Simulation summary

crystal & case & functional & remark & lower estimate of log10 of the relative uptake rate, Ru(0001) vs. HfO2, at T = 150 °C & lower estimate of log10 of the relative uptake rate, Ru(0001) vs. HfO2, at T = 250 °C & upper bound of log_10(r_Ru(0001)/r_HfO2), r = uptake rate, at 150 °C & upper bound of log_10(r_Ru(0001)/r_HfO2), r = uptake rate, at 250 °C \\
\hline
clean Ru(0001) compared with amorphous HfO2 with an OH density of 6.7 nm⁻² & initial uptake of bis(ethylcyclopentadienyl)ruthenium after the inhibitor butanal (100 Pa; a layer with a one-molecule gap in each cell wherever it stays), partial pressure of the precursor: 10 Pa & transition-state theory on optB88-vdW//r2SCAN+rVV10 (no better than guessing on published processes) & r2SCAN+rVV10 missed its lab check on sticking probabilities; first steps on ideal surfaces, not a film's selectivity; one patch of a glass that a learned potential made; the limits are for a further step that takes 1 s or no time; this approach missed its lab check on selectivity; uptake on HfO2 is rough; uptake on Ru(0001) may be too high & 0.0 & 0.0 & 13.0 & 10.7 \\